Simulation summary

DFT (PBEsol) run on Na3Au2I (sodium gold iodide) (P4/mmm, #123) finished: second-order elastic constant C33 = 41.02 GPa, second-order elastic constant C44 = 8.42 GPa, ν_VRH = 0.297, longitudinal acoustic velocity (polycrystalline average) = 2.435 km s⁻¹, polycrystalline transverse sound velocity = 1.309 km s⁻¹, Debye temperature from elastic wave velocities = 150.2 K
r2SCAN meta-GGA run on FeMn3Al4 (P4/mmm) (remark: without LO-TO splitting) finished: ω_max(Γ) = 355 cm⁻¹
WC run on Cu2SnS2Se (Cmc21) (remark: doubtful: it includes the strain energy of another functional's geometry) finished: E_form = -0.33 eV per atom
GW (G0W0@HSE06) run on CsBrF2 (Pnnm, #58) finished: calculated minimum direct energy gap = 8.194 eV
PBEsol+D3(BJ) run on InGa2PSb2 (P3m1, #156) finished: D(E) averaged from about 0.2 eV below to about 0.2 eV above E_F = 0.089 states/eV per atom
AM05 run on MoVB4 (molybdenum vanadium boride) (P6/mmm, #191) finished: D(E) averaged from about 0.2 eV below to about 0.2 eV above E_F = 0.416 states/eV per atom
DFT (PBEsol) run on InGa3AlAs2Sb3 (Cm, #8) finished: average volume per atom = 27.2 Å³/atom
r2SCAN meta-GGA run on Ba-Hf-Ir-Al compound BaHfIrAl (F-43m, #216) finished: average nearest-neighbour interatomic distance = 2.979 Å, lattice parameter a = 6.880 Å, average Ba-site bond length (8 nearest neighbors) = 2.979 Å
r2SCAN+rVV10 run on Cs2Pb2BrCl5 (Cm, #8) finished: E_form = -1.80 eV per atom
SevenNet-l3i5 (machine-learned potential) run on η-AuSn4 (Ccce), -1.6% biaxial strain in the (010) plane finished: frequency of the lowest Γ-point optical mode (negative values denote imaginary frequencies) = 21.42 cm⁻¹
DFT (PBEsol) run on Nb-Mo-Ru compound Nb3Mo2Ru (P4/mmm, #123), in the unit cell of V3Mo2Ru finished: calculated electronic band gap = 0.00 eV
HSE12s run on Mg-Zn-Al compound MgZnAl (I4mm, #107) finished: average volume per atom = 17.8 Å³/atom
r2SCAN meta-GGA run on Ir-Ga-Al compound Ir3Ga2Al (P4/mmm, #123) finished: ρ × λ parallel to the c axis = 21.80 10⁻¹⁶ Ω m²
HSE03 run on Ti-Ta-Nb-Mo compound TiTaNbMo3 (Cmm2, #35) finished: calculated electronic band gap = 0.00 eV
PET-OMat-S+D3(BJ) (machine-learned potential) run on RbHgScF6 (rubidium mercury scandium fluoride) (P312, #149), uniaxially strained by +2.4% along [11-20], zero transverse strain finished: elastic strain energy = 2.036 meV per atom, uniaxial stress σ (positive in tension) = 1.410 GPa
MACE-MPA-0 (machine-learned potential) run on Ti-In-Ga compound Ti6InGa (P-6m2, #187) finished: average volume per atom = 17.3 Å³/atom
mBEEF run on YLuGe2O7 (C2, #5) finished: E_form = -2.91 eV per atom
HISS run on Lu-Zr-In compound Lu2ZrIn (P4/mmm, #123) finished: frequency of the lowest Γ-point optical mode (negative values denote imaginary frequencies) = 85.22 cm⁻¹
SCAN+rVV10 run on TiGaSi (titanium gallium silicide) (Cmcm, #63) finished: average volume per atom = 14.8 Å³/atom
r2SCAN meta-GGA run on Cu-In compound CuIn4 (Pm-3m, #221) (remark: doubtful) finished: D(E) averaged from about 0.2 eV below to about 0.2 eV above E_F = 0.369 states/eV per atom
SevenNet-l3i5 (machine-learned potential) run on Sc-Mn-Ni-Ru compound Sc2Mn2Ni3Ru (Fmmm, #69) finished: B_0 = 138 GPa
HSE06 hybrid DFT run on HfCo2Al (I4/mmm) finished: calculated electronic band gap = 0.00 eV
PET-OMAD-S (machine-learned potential) run on CdBe2S2Se (Imm2), +0.8% uniaxial strain along [100] finished: average volume per atom = 18.0 Å³/atom
HSE06 hybrid DFT run on La2CuAuZn4SnGe (Amm2) finished: calculated electronic band gap = 0.00 eV
HSE06 hybrid DFT run on Co-Ga-Al compound Co3GaAl2 (P4/mmm, #123) finished: average volume per atom = 11.2 Å³/atom
DD-r2SCANH run on Fr6Se2IBr (P-6m2, #187) finished: calculated electronic band gap = 3.28 eV
HSE03 run on SnGeBi2S5 (R3m, #160) (remark: doubtful: the gap is so narrow that the bands may be crossed or inverted) finished: calculated minimum direct energy gap = 0.178 eV
SevenNet-0 (machine-learned potential) run on LiLa2AuO2Te2 (P-4m2, #115) finished: frequency of the lowest Γ-point optical mode (negative values denote imaginary frequencies) = 28.90 cm⁻¹
MACE-MPA-0 (machine-learned potential) run on Hf3VAl2C2 (P3m1) finished: B_0 = 146 GPa
DFT-LDA run on HfZr2Pt3Sn3 (Amm2), on the lattice of HfZr2Pt3Zn3 finished: calculated electronic band gap = 0.00 eV
r2SCAN0 run on YCoH6 (R-3m) finished: calculated minimum direct energy gap = 4.571 eV
vdW-DF-cx run on LaLuNb2O8 (lanthanum lutetium niobium oxide) (Cm, #8), (001)-plane biaxial strain: -2% finished: calculated minimum direct energy gap = 3.180 eV